First-principles data

Compound & Space group & System & Method & Remark & Conduction-band effective mass [m_0] \\
\hline
CdZn2Te3 & P63mc & - & PBE & - & 0.06 \\
antifluorite Li2Se & No. 225 & - & r2SCAN+D3(BJ) & - & 0.37 \\
KMgNiO6I & No. 149 & biaxially strained by +2.4% in the (0001) plane & PBEsol & - & 0.73 \\
Ta2O5 & Cmmm & +1.6% biaxial strain in the (001) plane & PBEsol & doubtful & 0.38 \\